Simulation summary

the dissociation of adsorbed CHOH into adsorbed HCO and H on the Al/Sc-terminated Al3Sc(111) surface was studied in harmonic transition-state theory on optB88-vdW//rev-vdW-DF2 (remark: the same calculation in rev-vdW-DF2 missed its lab check on barriers), where its log10 of the forward rate constant in s⁻¹ (200 °C) equals 7.3, its log10 of the forward rate constant in s⁻¹ (300 °C) equals 8.3, its log10 of the forward rate constant in s⁻¹ (400 °C) equals 9.0 and its log10 of the backward rate constant in s⁻¹ (300 °C, per site at unit coverages) equals 1.2. the dissociation of adsorbed CH3NC(CH3)NC into adsorbed CH2NC(CH3)NC and H on Ru(0001) was studied in harmonic transition-state theory on optB88-vdW//rev-vdW-DF2 (remark: the same calculation in rev-vdW-DF2 missed its lab check on barriers), where its log10 of the forward rate constant in s⁻¹ (200 °C) equals 9.0, its log10 of the forward rate constant in s⁻¹ (300 °C) equals 9.7, its log10 of the forward rate constant in s⁻¹ (400 °C) equals 10.2 and its log10 of the backward rate constant in s⁻¹ (300 °C, per site at unit coverages) equals 6.5. Within harmonic transition-state theory on RPBE//rev-vdW-DF2, the dissociation of adsorbed BHBr2 into adsorbed BHBr and Br on W(110) is found to have a log10 of the forward rate constant in s⁻¹ (200 °C) of 11.8, a log10 of the forward rate constant in s⁻¹ (300 °C) of 11.9, a log10 of the forward rate constant in s⁻¹ (400 °C) of 12.1, a log10 of the backward rate constant in s⁻¹ (300 °C, per site at unit coverages) of 1.9 and a log10 of the reaction probability per collision from the gas (300 °C) of 0.0. CH2CH* + O* -> CH2C* + OH* on Cu (111) was studied in harmonic transition-state theory on optB88-vdW//rev-vdW-DF2 (remark: the same calculation in rev-vdW-DF2 missed its lab check on barriers), where its log10 of the forward rate constant in s⁻¹ (200 °C, per site at unit coverages) equals 4.2, its log10 of the forward rate constant in s⁻¹ (300 °C, per site at unit coverages) equals 5.8, its log10 of the forward rate constant in s⁻¹ (400 °C, per site at unit coverages) equals 6.9 and its log10 of the backward rate constant in s⁻¹ (300 °C, per site at unit coverages) equals 3.0. the reaction Al(Me-amd)(CH3)* → Al(CH3)* + Me-amd* on Rh(111) (Me-amd: N,N'-dimethylacetamidinate) was studied in harmonic transition-state theory on optB88-vdW//rev-vdW-DF2 (remark: the same calculation in rev-vdW-DF2 missed its lab check on barriers), where its log10 of the forward rate constant in s⁻¹ (200 °C) equals 9.1, its log10 of the forward rate constant in s⁻¹ (300 °C) equals 9.9, its log10 of the forward rate constant in s⁻¹ (400 °C) equals 10.5 and its log10 of the backward rate constant in s⁻¹ (300 °C, per site at unit coverages) equals 10.8. Within harmonic transition-state theory on RPBE//rev-vdW-DF2, Ir(CH2CHCH2)2(CH2CHCH)* → Ir(CH2CHCH2)2* + CH2CHCH* on Al/Ir-terminated IrAl(110) is found to have a log10 of the forward rate constant in s⁻¹ (200 °C) of 8.0, a log10 of the forward rate constant in s⁻¹ (300 °C) of 8.9 and a log10 of the forward rate constant in s⁻¹ (400 °C) of 9.6. Within harmonic transition-state theory on r2SCAN+rVV10//rev-vdW-DF2, the reaction CH3C(CH3)OH* → CH3C(CH2)OH* + H* on Mo(110) (remark: the same calculation in rev-vdW-DF2 missed its lab check on barriers) is found to have a log10 of the forward rate constant in s⁻¹ (200 °C) of 10.8, a log10 of the forward rate constant in s⁻¹ (300 °C) of 11.2, a log10 of the forward rate constant in s⁻¹ (400 °C) of 11.5 and a log10 of the backward rate constant in s⁻¹ (300 °C, per site at unit coverages) of 2.3. Within harmonic transition-state theory on optB88-vdW//rev-vdW-DF2, the elementary step CH3CH2CH3* → CH3CH2CH2* + H* on the Si-terminated (011) surface of PtSi (axes b < a < c) (remark: the same calculation in rev-vdW-DF2 missed its lab check on barriers) is found to have a log10 of the forward rate constant in s⁻¹ (200 °C) of -1.3, a log10 of the forward rate constant in s⁻¹ (300 °C) of 0.9, a log10 of the forward rate constant in s⁻¹ (400 °C) of 2.5, a log10 of the backward rate constant in s⁻¹ (300 °C, per site at unit coverages) of -7.1 and a log10 of the reaction probability per collision from the gas (300 °C) of -10.8. surface decomposition of AlClF* to AlCl* + F* on the Al termination of Al3Ta(110) was studied in harmonic transition-state theory on RPBE//rev-vdW-DF2, where its log10 of the forward rate constant in s⁻¹ (200 °C) equals 6.3, its log10 of the forward rate constant in s⁻¹ (300 °C) equals 7.5, its log10 of the forward rate constant in s⁻¹ (400 °C) equals 8.3 and its log10 of the backward rate constant in s⁻¹ (300 °C, per site at unit coverages) equals 12.9. Within harmonic transition-state theory on rev-vdW-DF2, the reaction BOC(CH3)(CHC(CH3)(O))* → acac* + B* on Ir(211) (acac: acetylacetonate) (remark: this method missed its lab check on barriers) is found to have a log10 of the forward rate constant in s⁻¹ (200 °C) of 1.3, a log10 of the forward rate constant in s⁻¹ (300 °C) of 3.4, a log10 of the forward rate constant in s⁻¹ (400 °C) of 4.9 and a log10 of the backward rate constant in s⁻¹ (300 °C, per site at unit coverages) of 4.5. Within harmonic transition-state theory on rev-vdW-DF2, the step in which adsorbed Al(C2H5)2 and adsorbed TiBr4 react to give adsorbed Al(C2H5)2Br and adsorbed TiBr3 on Al-terminated Al3Ti(110) (remark: this method missed its lab check on barriers; the program warned about an electronic state; a reactant or product has no intact minimum) is found to have a log10 of the forward rate constant in s⁻¹ (200 °C, per site at unit coverages) of 8.6, a log10 of the forward rate constant in s⁻¹ (300 °C, per site at unit coverages) of 9.2 and a log10 of the forward rate constant in s⁻¹ (400 °C, per site at unit coverages) of 9.7. surface decomposition of SiH2F* to SiH2* + F* on the Si termination of CoSi2(111) was studied in harmonic transition-state theory on optB88-vdW//rev-vdW-DF2 (remark: the same calculation in rev-vdW-DF2 missed its lab check on barriers), where its log10 of the forward rate constant in s⁻¹ (200 °C) equals 7.9, its log10 of the forward rate constant in s⁻¹ (300 °C) equals 8.7, its log10 of the forward rate constant in s⁻¹ (400 °C) equals 9.2 and its log10 of the backward rate constant in s⁻¹ (300 °C, per site at unit coverages) equals 9.8.